DFT results

N-decorated O vacancy near the interface of amorphous SiO$_2$ on amorphous InGaZnO$_4$, depth in a-InGaZnO$_4$ = 3.3 Å, relative to interface 1 by HSE06 (remark: one site in one model; this method missed its lab check) -> isotropic part of the 14N hyperfine tensor at the atom with the largest spin, charge state +2 36.7 MHz
N-decorated O vacancy near the interface of amorphous Al$_2$O$_3$ on amorphous InGaZnO$_4$, depth in a-InGaZnO$_4$ = 2.4 Å, relative to interface 1 by HSE06 (remark: one site in one model; its depth differs with its charge; this method missed its lab check) -> isotropic part of the 14N hyperfine tensor at the atom with the largest spin, charge state +3 25.4 MHz
N-decorated O vacancy near the interface of amorphous Al$_2$O$_3$ on amorphous InGaZn$_4$O$_7$, depth in a-InGaZn$_4$O$_7$ = 1.0 Å, relative to interface 1 by HSE06 (remark: one site in one model; this method missed its lab check) -> isotropic part of the 14N hyperfine tensor at the atom with the largest spin, charge state +2 35.1 MHz
N-decorated O vacancy near the interface of amorphous Al$_2$O$_3$ on amorphous In$_3$GaZn$_2$O$_8$, depth in a-Al$_2$O$_3$ = 0.4 Å, relative to interface 2 by HSE06 (remark: one site in one model; this method missed its lab check) -> isotropic part of the 14N hyperfine tensor at the atom with the largest spin, charge state +3 27.4 MHz
O vacancy with added N near the interface of orthorhombic Hf0.5Zr0.5O2(100) on amorphous SiO2, in o-Hf$_{0.5}$Zr$_{0.5}$O$_2$, 0.7 Å away from interface 1 by HSE06 (remark: one site in one model; its depth differs with its charge; this method missed its lab check) -> isotropic part of the 14N hyperfine tensor at the atom with the largest spin, charge state +4 45.2 MHz
O vacancy with 2 N in place of 2 O beside it near the interface of amorphous Al2O3 on bixbyite In2O3(001), depth in a-Al$_2$O$_3$ = 0.1 Å, relative to interface 1 by HSE06 (remark: one site in one model; this method missed its lab check) -> isotropic part of the 14N hyperfine tensor at the atom with the largest spin, charge state +1 28.4 MHz
aluminum substituting for a threefold-coordinated silicon atom bonded to three nitrogen atoms close to the interface of SiO$_2$ on Si$_3$N$_4$, depth in a-Si$_3$N$_4$ = 2.0 Å, relative to interface 1 by HSE06 (remark: one site in one model; this method missed its lab check) -> isotropic part of the 14N hyperfine tensor at the atom with the largest spin, charge state +1 42.3 MHz
N dangling bond (backed by three Ga) with added H near the interface of Al2SiO5 on GaN(0001), distance from interface 2 1.2 Å, within GaN, (000$\bar{1}$) N-face in contact with Al$_2$SiO$_5$ by HSE06 (remark: one site in one model; this method missed its lab check) -> isotropic part of the 14N hyperfine tensor at the atom with the largest spin, charge state +1 36.0 MHz
N-decorated O vacancy near the interface of amorphous HfO$_2$ on amorphous InGa$_3$Zn$_2$O$_8$, depth in a-HfO$_2$ = 1.0 Å, relative to interface 1 by HSE06 (remark: one site in one model; this method missed its lab check) -> isotropic part of the 14N hyperfine tensor at the atom with the largest spin, charge state +2 28.9 MHz
O vacancy with added N near the interface of monoclinic HfO2(001) on amorphous SiO2, 0.2 Å from interface 1 in m-HfO$_2$ by HSE06 (remark: one site in one model; this method missed its lab check) -> isotropic part of the 14N hyperfine tensor at the atom with the largest spin, charge state +2 32.5 MHz
vacant O site with 2 N occupying 2 adjacent O sites, near the amorphous HfO$_2$/amorphous InGaZn$_4$O$_7$ interface, depth in a-HfO$_2$ = 0.2 Å, relative to interface 1 by HSE06 (remark: one site in one model; the defect moves or rebonds away from this site; this method missed its lab check) -> isotropic part of the 14N hyperfine tensor at the atom with the largest spin, charge state +1 29.3 MHz
threefold-coordinated N with a dangling bond (bonded to three Ga) near Si$_3$N$_4$/GaN interfaces on polar GaN faces, distance from interface 2 1.1 Å, within GaN, (000$\bar{1}$) N-face in contact with Si$_3$N$_4$ by HSE06 (remark: one site in one model; this method missed its lab check) -> isotropic part of the 14N hyperfine tensor at the atom with the largest spin, charge state 0 35.1 MHz
V_O with NH added, near the amorphous HfO$_2$/amorphous In$_2$O$_3$ interface, depth in a-In$_2$O$_3$ = 1.3 Å, relative to interface 1 by HSE06 (remark: one site in one model; this method missed its lab check) -> isotropic part of the 14N hyperfine tensor at the atom with the largest spin, charge state +1 25.7 MHz
a Ga vacancy near the interface of Al2O3 on GaN(0001), 0.8 Å into the GaN from interface 1, the Ga face, (0001), of GaN against Al2O3, at a site bonded to 3 N + 1 O by HSE06 (remark: one site in one model; the defect moves or rebonds away from this site; this method missed its lab check) -> isotropic part of the 14N hyperfine tensor at the atom with the largest spin, charge state +1 25.4 MHz
an O vacancy with added N near the interface of amorphous Al2O3 on amorphous InGa3Zn2O8, 1.1 Å into the amorphous InGa3Zn2O8 from interface 1 by HSE06 (remark: one site in one model; this method missed its lab check) -> isotropic part of the 14N hyperfine tensor at the atom with the largest spin, charge state 0 32.7 MHz
N dangling bond (backed by three Al) with O in place of the N near the interface of Al2O3 on Al0.25Ga0.75N(0001), distance from interface 2 1.3 Å, within Al$_{0.25}$Ga$_{0.75}$N, (000$\bar{1}$) N-face in contact with Al$_2$O$_3$ by HSE06 (remark: one site in one model; this method missed its lab check) -> isotropic part of the 14N hyperfine tensor at the atom with the largest spin, charge state +1 29.7 MHz
a Ga vacancy near the interface of pseudomorphic Al0.5Ga0.5N on GaN(0001), 6.0 Å into the Al0.5Ga0.5N from interface 2, the N face, (000-1), of GaN against Al0.5Ga0.5N, at a site bonded to 4 N by HSE06 (remark: one site in one model; this method missed its lab check) -> isotropic part of the 14N hyperfine tensor at the atom with the largest spin, charge state -1 15.6 MHz